crystal; case; functional; remark; quadrupole coupling C_Q of ¹⁷O [MHz]; field-gradient asymmetry η
low-density non-crystalline InGaZnO₄ (mass density 5.24 g/cm³); "O atom (bonded to 1 In and 2 Ga; to 2 In and 2 Ga without the defect; 3.05 Å from the defect) at an O vacancy holding one H (charge +1; as H on metal; the missing O was bonded to 2 In and 2 Zn; nearest metals In at 2.2 Å, Zn at 2.3 Å, Zn at 3.2 Å, In at 3.3 Å and Ga at 3.5 Å)"; DFT-r2SCAN; "such values missed their lab check; a learned potential made the glass; includes a lasting rearrangement of the glass"; 4.43; 0.33